Simulation summary

[DFT (r2SCAN)] amorphous InGaZnO4 (cooled at 3 K/ps), O atom (bonded to 2 In and 2 Ga; 3.37 Å from the defect) at an O vacancy holding two H (charge 0; as two H on metals; the missing O was bonded to 2 In and 2 Zn; nearest metals In at 2.0 Å, Zn at 2.0 Å, Zn at 2.2 Å, In at 2.7 Å and Ga at 3.3 Å) (remark: such values missed their lab check; a learned potential made the glass): ¹⁷O quadrupolar coupling constant C_Q = -1.95 MHz, EFG asymmetry parameter η = 0.48
[DFT (r2SCAN)] a-Ga-Zn-O (cation ratio Ga:Zn = 1:2), O atom (bonded to 2 Ga and 1 Zn; 2.61 Å from the defect) at an O vacancy (charge 0; the missing O was bonded to 2 Ga and 2 Zn; nearest metals Ga at 1.5 Å, Zn at 1.5 Å, Ga at 1.9 Å, Zn at 2.9 Å and Ga at 3.5 Å) (remark: such values missed their lab check; a learned potential made the glass): ¹⁷O quadrupolar coupling constant C_Q = 5.83 MHz, EFG asymmetry parameter η = 0.53
[HSE06 on r2SCAN geometries] a-In-Zn-O (cation ratio In:Zn = 2:1), O atom (bonded to 3 In and 1 Zn; 3.81 Å from the defect) at an O vacancy holding two H (charge 0; as two H on metals; the missing O was bonded to 4 In; nearest metals In at 2.1 Å, In at 2.3 Å, In at 2.4 Å, In at 2.8 Å and Zn at 3.7 Å) (remark: such values missed their lab check; a learned potential made the glass): ¹⁷O quadrupolar coupling constant C_Q = 2.07 MHz
[LAK on r2SCAN geometries] amorphous Ga2O3, O atom (bonded to 3 Ga; 3.86 Å from the defect) at an O vacancy holding two H (charge 0; as two H on metals; the missing O was bonded to 3 Ga; nearest metals Ga at 1.7 Å, Ga at 2.1 Å, Ga at 2.9 Å, Ga at 3.2 Å and Ga at 3.5 Å) (remark: such values missed their lab check; a learned potential made the glass): ¹⁷O quadrupolar coupling constant C_Q = 4.87 MHz
[r2SCAN with semicore states] a-In-Ga-O (cation ratio In:Ga = 1:2), O atom (bonded to 3 Ga at 1.86 to 1.89 Å), quenched, defect-free, sample ID 4 (remark: such values missed their lab check; a learned potential made the glass): ¹⁷O quadrupolar coupling constant C_Q = 7.10 MHz
[LAK on r2SCAN geometries] amorphous In-Ga-Zn oxide (In:Ga:Zn = 1:3:2), O atom (bonded to 1 In, 1 Ga and 2 Zn; 3.59 Å from the defect) at an O vacancy (charge 0; the missing O was bonded to 2 Ga and 2 Zn; nearest metals Zn at 1.5 Å, Ga at 1.5 Å, Zn at 2.3 Å, Ga at 2.3 Å and Ga at 3.5 Å) (remark: such values missed their lab check; a learned potential made the glass): ¹⁷O quadrupolar coupling constant C_Q = 3.76 MHz
[LAK on r2SCAN geometries] amorphous Ga-Zn oxide (Ga:Zn = 5:1), O atom (bonded to 3 Ga and 1 Zn at 1.88 to 2.16 Å), defect-free, quenched sample 4 (remark: such values missed their lab check; a learned potential made the glass): ¹⁷O quadrupolar coupling constant C_Q = 2.25 MHz
[LAK on r2SCAN geometries] a-In-Zn-O (cation ratio In:Zn = 1:2), O atom (bonded to 2 In and 2 Zn at 1.94 to 2.18 Å), quenched, defect-free, sample ID 7 (remark: such values missed their lab check; a learned potential made the glass): ¹⁷O quadrupolar coupling constant C_Q = -2.11 MHz
[LAK on r2SCAN geometries] amorphous In-Ga-Zn-O (In:Ga:Zn = 1:2:1), O atom (bonded to 2 Ga and 1 Zn; 2.65 Å from the defect) at an O vacancy (charge +2; the missing O was bonded to 2 In, 1 Ga and 1 Zn; nearest metals In at 2.3 Å, In at 2.5 Å, Ga at 2.5 Å, Zn at 2.5 Å and In at 3.3 Å) (remark: such values missed their lab check; a learned potential made the glass): ¹⁷O quadrupolar coupling constant C_Q = 4.83 MHz
[LAK on r2SCAN geometries] amorphous In-Ga-Zn-O (In:Ga:Zn = 1:1:4), O atom (neighbours Zn at 1.94 Å (which has 4 O), Zn at 1.98 Å (4 O), Zn at 2.01 Å (4 O), Zn at 2.17 Å (5 O); 2.06 Å from the defect) at an O vacancy (charge +2; the missing O was bonded to 4 Zn; nearest metals Zn at 1.9 Å, Zn at 2.0 Å, Zn at 2.2 Å, Zn at 2.5 Å and Zn at 3.4 Å) (remark: such values missed their lab check; a learned potential made the glass; includes a lasting rearrangement of the glass; the sign means little, as η is near 1): ¹⁷O quadrupolar coupling constant C_Q = -2.79 MHz, EFG asymmetry parameter η = 0.98
[HSE06 on r2SCAN geometries] amorphous In-Ga-Zn-O (In:Ga:Zn = 3:1:2), O atom (bonded to 3 In and 1 Zn; 3.13 Å from the defect) at two interstitial H from a split H2 (charge 0; as one H on metal and a hydroxyl; the metals nearest to either H are Zn at 1.6 Å, Zn at 1.9 Å, Ga at 2.3 Å, Zn at 2.5 Å and In at 2.7 Å) (remark: such values missed their lab check; a learned potential made the glass; includes a lasting rearrangement of the glass): ¹⁷O quadrupolar coupling constant C_Q = -2.35 MHz
[r2SCAN with semicore states] a-In-Ga-O (cation ratio In:Ga = 1:5), O atom (bonded to 3 Ga at 1.82 to 1.97 Å), quenched, defect-free, sample ID 4 (remark: such values missed their lab check; a learned potential made the glass): ¹⁷O quadrupolar coupling constant C_Q = 4.68 MHz
[LAK on r2SCAN geometries] amorphous In-Ga-Zn-O (In:Ga:Zn = 2:3:1), O atom (bonded to 3 Ga; 3.64 Å from the defect) at an O vacancy with one H 3.9 Å away (charge -1; as H on metal; the missing O was bonded to 1 In, 2 Ga and 1 Zn; the metals nearest to the vacant site are Zn at 1.5 Å, Ga at 1.8 Å, Ga at 2.1 Å, Zn at 2.6 Å and In at 3.6 Å) (remark: such values missed their lab check; a learned potential made the glass; metals trap two of the electrons, and in HSE06 such forms are almost never as stable as charge +1): ¹⁷O quadrupolar coupling constant C_Q = 4.76 MHz
[HSE06 on r2SCAN geometries] amorphous In-Zn oxide (In:Zn = 1:1), O atom (bonded to 2 In and 2 Zn; 3.62 Å from the defect) at interstitial H (charge -1; as a hydroxyl; nearest metals Zn at 2.3 Å, Zn at 2.5 Å, In at 2.8 Å, Zn at 3.3 Å and In at 3.3 Å) (remark: such values missed their lab check; a learned potential made the glass; it may ionize in a larger cell; metals trap two of the electrons, and in HSE06 such forms are almost never as stable as charge +1): ¹⁷O quadrupolar coupling constant C_Q = -2.32 MHz
[LAK on r2SCAN geometries] amorphous In-Ga-Zn-O (In:Ga:Zn = 3:1:1), O atom (bonded to 3 In and 1 Ga at 1.89 to 2.29 Å), quenched, defect-free, sample ID 6 (remark: such values missed their lab check; a learned potential made the glass; the sign means little, as η is near 1): ¹⁷O quadrupolar coupling constant C_Q = -2.15 MHz
[LAK on r2SCAN geometries] a-In-Zn-O (cation ratio In:Zn = 1:5), O atom (bonded to 4 Zn at 1.88 to 2.09 Å), quenched, defect-free, sample ID 4 (remark: such values missed their lab check; a learned potential made the glass): ¹⁷O quadrupolar coupling constant C_Q = 2.98 MHz